Computed values

With r2SCAN, we obtain for Zn₄Mg₃Te₇ [Cm] (at the lattice parameters of Cd₃Zn₄Te₇) a computed direct gap Eg,dir of 2.131 eV.